DFT results

| Formula | Space group | Theory | Result |
|---|---|---|---|
| Ni3PtGa4 | #146 | DFT (r2SCAN) | crystal density 10.38 g cm⁻³; E_hull (compound itself excluded from the hull) 16 meV per atom; cohesive energy Ec 4.34 eV per atom; DOS at EF 0.29 per eV per atom |
| PrCoBN | #129 | DFT (r2SCAN) | crystal density 7.49 g cm⁻³; E_hull (compound itself excluded from the hull) 6 meV per atom; DOS at EF 0.25 per eV per atom |
| lithium trisilicate (Li2Si3O7) | #57 | DFT (r2SCAN) | crystal density 2.44 g cm⁻³; E_hull (compound itself excluded from the hull) 1 meV per atom; cohesive energy Ec 5.97 eV per atom |
| Ni3Ge4 | #12 | DFT (r2SCAN) | crystal density 7.88 g cm⁻³; E_hull (compound itself excluded from the hull) 37 meV per atom; cohesive energy Ec 4.40 eV per atom; DOS at EF 0.41 per eV per atom |
| Tl2PdF6 | #225 | r2SCAN+rVV10 | crystal density 7.01 g cm⁻³; E_hull (compound itself excluded from the hull) 50 meV per atom; cohesive energy Ec 3.42 eV per atom |
| TiRuSi | #62 | r2SCAN+rVV10 | crystal density 6.84 g cm⁻³; E_hull (compound itself excluded from the hull) 58 meV per atom; cohesive energy Ec 6.35 eV per atom; DOS at EF 0.22 per eV per atom |
| Pt7CdSi2 | I4/mmm | DFT (r2SCAN) | crystal density 16.21 g cm⁻³; E_hull (compound itself excluded from the hull) -21 meV per atom; cohesive energy Ec 5.61 eV per atom; DOS at EF 0.37 per eV per atom |
| ordered Mg0.5Cd0.5Te | #115 | DFT (r2SCAN) | crystal density 4.72 g cm⁻³; E_hull (compound itself excluded from the hull) 3 meV per atom; cohesive energy Ec 2.64 eV per atom |